With ωB97M-V//r2SCAN+rVV10 with a CCSD(T) cluster correction, we obtain for the reaction O-H* + O-SiH2(NEt2)* → (O)2SiH2* + HNEt2 (later ligand exchange; following O-H* + SiH2(NEt2)2 → O-SiH2(NEt2)* + HNEt2; the grafted Si is bonded to one O of the surface) on amorphous SiO2 with 4.1 OH/nm² (surface cell area 1.45 nm²) (remark: r2SCAN+rVV10 missed its lab check on barriers; may be largely strain; one patch of a glass that a learned potential made) an activation barrier of 0.57 eV, a reverse barrier (from the adsorbed products) of 0.95 eV and an overall barrier (largest rise from any state to a later one, desorption included) of 0.59 eV.

Calculations on the reaction PH3(g) → PH2* + H* (dissociative adsorption) at two bonded surface atoms (bare Si and bare Si) on otherwise H-terminated Si(110) (surface cell area 1.25 nm²) with r2SCAN+rVV10 (remark: this method missed its lab check on barriers) yield an activation barrier (from the adsorbed state) of 0.59 eV, a transition-state energy (relative to the separated reactants) of -0.53 eV and a reverse barrier of 1.92 eV.

Calculations on the reaction Cl* + H* → HCl(g) (recombinative desorption) at the two atoms of one dimer (Si-Cl and Si-H) on otherwise H-terminated Si0.5Ge0.5(001)-(2×1), coherently strained to Si (−2.0% strain) (surface cell area 2.36 nm²) with HSE06-D3(BJ)//r2SCAN+rVV10 (remark: r2SCAN+rVV10 missed its lab check on barriers; no saddle was found; one random arrangement of the alloy) yield an activation barrier of 2.97 eV.

With optB88-vdW//r2SCAN+rVV10, we obtain for the reaction N-H* + Ru(dmbd)(CO)3 → N-Ru(CO)3(dmbd·H)* (Ru(dmbd)(CO)3 = tricarbonyl(2,3-dimethylbutadiene)ruthenium) on a-Si3N4 slab terminated by NH2 (4.3 nm⁻²) and NH (4.3 nm⁻²) (1.16 nm² surface unit cell) (remark: r2SCAN+rVV10 missed its lab check on barriers; a lower path may exist; its edge-sharing tetrahedra may be unusually reactive; one patch of a glass that a learned potential made; the slab has a lower form) an activation barrier (from the adsorbed state) of 1.90 eV and a transition-state energy (relative to the separated reactants) of 0.98 eV.